{"formula": "Ta2WMo3", "sg": "Amm2", "case": "+6.75% shear strain between [001] and [100]", "xc": "EAM (force field)", "E(ε) − E(0) [meV/atom]": 25.76, "shearing stress (τ) [GPa]": 7.552}